First-principles data

* CsRbLiInH6 (P3m1), -0.8% biaxial strain in the (0001) plane: DFT (PBEsol) E(ε) − E(0) 0.316 meV/atom, mean biaxial stress (tension positive) -0.394 GPa
* intermetallic Pd2In3 (P-3m1): HSE06 hybrid DFT density of states within about 0.2 eV of the Fermi energy 0.254 states/eV per atom
* strontium bismuth oxide (Sr2Bi2O7) (Imma): r2SCAN meta-GGA CBM effective mass 0.30 m_0
* vanadium hafnium sulfide (VHfS4) (P-6m2), at the lattice parameters of WHfS4: rVV10 density of states within about 0.2 eV of the Fermi energy 0.317 states/eV per atom, spin polarization around the Fermi energy -46.99 %, maximum local spin moment 0.918 μB